Calculated properties

* CuNa2Br3 (P-3m1, #164): PET-MAD-S 1.6 (machine-learned potential) (remark: without LO-TO splitting) top zone-centre optical mode 217 1/cm
* YCI, ultrathin sheet, +1.2% biaxial strain in its plane: PBEsol density of states N(E) averaged over approximately EF ± 0.2 eV 0.291 states/eV per atom
* Tl3F2Br (P-6m2, #187): GLLB-SC mh* (harmonic average over directions) 0.529 m_e
* In2AgLiSe4 (I-4, #82): PET-OMat-S (machine-learned potential) (remark: without LO-TO splitting) top zone-centre optical mode 308 1/cm
* BiSnPdAu (P3m1, #156): PBEsol calculated bandgap 0.00 eV
* RuV2TiO6 (R3, #146), +0.5% biaxial strain in the (0001) plane: MACE-MPA-0 (machine-learned potential) mean atomic volume 10.7 Å³/atom
* Ga4Al3P7 (R3m), -1% biaxial strain in the (0001) plane: PBE strain perpendicular to the (0001) plane 0.484 %
* PbCdSi2O7 (C2, #5): RPBE (remark: doubtful: it includes the strain energy of another functional's geometry) enthalpy of formation -1.84 eV/atom